Computed values

La₂SbN (P4/nmm, no. 129) was studied in r²SCAN, where its mass per unit volume equals 6.31 g/cm^3, its E_compound − E_competing phases equals -37 meV/atom, its atomization energy per atom equals 5.39 eV atom⁻¹ and its density of states at the Fermi level equals 0.04 per eV per atom.